Computed values

orthorhombic Zn3NiO4 (No. 65)
functional: r2SCAN
remark: not the ground state
Debye characteristic temperature from elastic data: 529.5 K

Co6Fe3Al2In (Immm)
functional: MACE-MPA-0 (machine-learned potential)
Debye characteristic temperature from elastic data: 486.8 K